According to r2SCAN, a neutral vacancy on the potassium sublattice (VK) (site 2 of 2) in K2InBiCl6 [R3, rhombohedral] (30-atom cell) (remark: doubtful: the moment doesn't fit the electron count, so bands are partly filled on this k-mesh) has a computed largest eigenvalue gap in the neighborhood of the Fermi level of 1.063 eV and a computed highest occupied to lowest unoccupied eigenvalue gap of 0.000 eV.
At the PBEsol level, niobium replacing lanthanum (NbLa) in rhombohedral LaCuO3 (1 in 8) shows a unit-cell parameter a of 5.442 Å, a unit-cell edge length c of 13.36 Å, an avg. dopant–NN distance (9 neighbors) of 2.324 Å and a ΔV_atom/V_atom of 0.717 %.
According to Stillinger-Weber (force field), Cd8Te3Se4S [Cm] has an atomic volume of 29.6 Å³ per atom.
At the r2SCAN level, La3Ga6SiGe5 [R3, rhombohedral] shows a volumetric mass density of 5.997 g cm⁻³, an average distance from each atom to its closest neighbor of 2.654 Å, a unit-cell parameter a of 7.591 Å, a unit-cell edge length c of 20.41 Å, an average distance d_avg from Ge to the 4 nearest atoms of 2.578 Å and an average distance d_avg from Si to the 4 nearest atoms of 2.523 Å.
According to PBEsol, Rb2MnHgCl6 (10-10) [R-3, rhombohedral] (8.4 Å film) (remark: not the ground state) has a magnetic moment per atom of 0.50 μB per atom.
According to v2-sregTM, a neutral vacancy on the barium sublattice (VBa) in Ba2Sr8Mg [P4/mmm, tetragonal] (33-atom cell) has a DOS within ~0.4 eV of E_F of 1.539 states/eV per atom.
At the PBEsol level, ScAgZn2 [F-43m, cubic] shows a softest optical mode frequency at q = 0 (negative if unstable) of 120.6 cm^-1.
According to HSE06, K5Rb3Th2Se8 [P1, triclinic] has an E_f of -1.52 eV atom⁻¹.